Computed values

- TlCaZrF7 (Cmcm): DFT (r2SCAN) thallium 6s occupation number per atom 1.9, Tl 6s-band center vs. VBM (occupied states) -1.24 eV, thallium 6p occupation number per atom 0.3, Tl 6p-band center vs. VBM (occupied states) -2.47 eV, zirconium 4d occupation number per atom 1.5, Zr 4d-band center vs. VBM (occupied states) -3.43 eV